Computed values

We ran HSE06 ΔSCF on r2SCAN+rVV10 geometries on a surface Ti atom (bonded to 5 O, and to Cl of the adsorbate; 0.8 Å below the adsorbate-free surface's top heavy atom) beside reacted SiH2Cl2 (split into ClH2Si (on O and Ti) and Cl (on Ti)) on clean anatase TiO2(101) surface (coverage 0.86 per nm²) (remark: its lab check passed, but had no case like this; its calibration, in a metal, may not carry over; other products may be lower; less sure for a transition metal in a compound) and found that its Ti 2p3/2 BE (vs. E_vac of the adsorbate-free surface, one-point calibration to experiment) is 463.54 eV.
When Ti at a substitutional site (Ti_Au) in Au (space group No. 225) is calculated with optB86b-vdW on r2SCAN geometries (remark: not checked against measurements; a moment differs between the k-meshes), the dissolution energy of Ti, referenced to bulk Ti is -1.17 eV.
We ran r2SCAN meta-GGA on N on O's site with added F near the interface of amorphous HfO2 on amorphous In2O3 (5.5 Å into the amorphous In2O3 from interface 1) (remark: one site in one model; one charge is only metastable; the glass itself may hold the carrier; includes a wider rearrangement of the stack; an unsure charge correction; its depth differs with its charge; the same calculation in HSE06 missed its lab check) and found that its thermodynamic transition level ε(+6/+4) relative to the valence band maximum of amorphous In2O3 is 1.13 eV.
When interstitial H near the interface of orthorhombic Hf0.5Zr0.5O2(100) on amorphous Al2O3 (0.2 Å into the orthorhombic Hf0.5Zr0.5O2 from interface 2, bonded to 1 O at charge +1, bonded to 1 Al at charge -1, Fermi level at the VBM of orthorhombic Hf0.5Zr0.5O2, against H2 molecules) is calculated with HISS (remark: one site in one model; not checked against measurements), the E_form(q = +1) is -3.59 eV.
When a shorted capacitor of polar (Pca21) ZrO2 (001) between Ti-ended TiN(111) electrodes (8 cation planes thick, rock-salt TiN strained to fit the film, abrupt single-domain model, polarization counted from cubic fluorite, with 1 O added for each outermost cation at its top interface, polarized away from the top interface) is calculated with LDA on r2SCAN+rVV10 geometries (remark: not checked against measurements; a band edge is near the Fermi level in r2SCAN+rVV10, so carriers may spill into the film in the reference capacitor; electrons in the film probably pin an interface's barrier in the reference capacitor), the electron barrier shift ΔΦe at the upper interface (nonstoichiometric minus stoichiometric) is 0.44 eV.
We ran r2SCAN+rVV10 on NaCl-type AlN with 4.17% Sr and 4.17% Ge substitution on the cation sublattice (stress-free, one quasi-random Al44Sr2Ge2N48 cell) and found that its cell volume normalized per cation site is 17.29 Å³.
We ran HSE06 hybrid DFT on migration of the W interstitial in sinoite (Si2N2O) (path: the lowest for long-range travel along one line, charge +2) (remark: a change of spin could lower the barrier; the supercell may bias an open shell's anisotropy; not checked against measurements) and found that its strain derivative of the migration barrier for biaxial strain in the (001) plane (tensile positive) is -111 meV/% and its strain derivative of the migration barrier for uniaxial stress along [100] (tensile strain positive) is -17 meV/%.
When the etch step (*O)2SiF2 + CF3(g) → (*O)SiF2(CF3) + *O• (CF3• breaking the Si-O back bond, from the Si side; once the site has reacted with 1 HF) on amorphous SiO2 with 4.1 F per nm² (at a site where one Si atom starts bonded to F at 1.56, F at 1.57, O at 1.60, O at 1.60 Å, 1.45 nm² cell) is calculated with transition-state theory on HSE06-D3(BJ)//r2SCAN+rVV10 with a CCSD(T) cluster correction (remark: this method missed its lab check on barriers; one patch of a glass that a learned potential made; one site of one small amorphous model; semilocal DFT tends to lower or remove radicals' barriers; the surface is metastable, as it has a lower form), the log10 of the gas-surface reaction rate per open site in s⁻¹ at 1 Torr and 25 °C, gas phase as the initial state is -45.0, the log10 of the gas-surface reaction rate per open site in s⁻¹ at 1 Torr and 250 °C, gas phase as the initial state is -24.9, the log10 of the gas-surface reaction rate per open site in s⁻¹ at 1 Torr and 600 °C, gas phase as the initial state is -13.9, the log10 k_ads→TS (s⁻¹) at 25 °C, adsorbed state as reactant is -37.1 and the log10 k_ads→TS (s⁻¹) at 250 °C, adsorbed state as reactant is -16.1.
When a wurtzite-type Al0.86B0.14N(0001) capacitor with Nb-terminated NbN(111) electrodes at zero bias (8 cation planes thick, ordered alloy with zigzag chains of the rarer cation, rock-salt NbN strained to fit the film, single domain) is calculated with PBEsol on r2SCAN+rVV10 geometries (remark: the same calculation in r2SCAN+rVV10 missed its lab check; an electrode reconstructed; an interface reacted; includes any change in the interface's bonding), the n-type SBH difference between polarization states (away from minus toward the electrode) is -0.39 eV.
We ran binary-encounter-Bethe (BEB) theory on Hartree-Fock orbitals with an ωB97M-V threshold on gaseous SnFBr2 (name: dibromofluorotin) (remark: this method missed its lab check) and found that its peak value of the total electron ionisation cross-section Q_ion is 11.6 Å².
We ran RPBE//r2SCAN+rVV10 on the etch step (*Ge)SiCl3 + Cl(g) → *Ge• + SiCl4(g) (Cl• breaking the last Si-Ge back bond, from the Si side; once the site has reacted with 2 Cl2) on Si0.5Ge0.5(100) (2×1) reconstruction with one Cl on each atom of the dimers (at a site where one Si atom starts bonded to Cl at 2.07, Cl at 2.07, Cl at 2.09, Cl at 2.68, Ge at 2.55 Å, 1.22 nm² cell) (remark: r2SCAN+rVV10 missed its lab check on barriers; includes the strain of a crowded layer; one random arrangement of the alloy; other bonds change too; semilocal DFT tends to lower or remove radicals' barriers) and found that its activation energy of the reverse reaction, measured from the adsorbed products is 5.93 eV.
When an O atom (bonded to 2 Ga and 1 Zn at 1.83 to 1.93 Å) in amorphous In-Ga-Zn oxide (In:Ga:Zn = 1:3:2) (defect-free, quenched sample 8) is calculated with r2SCAN with semicore states (remark: such values missed their lab check; a learned potential made the glass; the sign means little, as η is near 1), the C_Q(¹⁷O) is -4.75 MHz.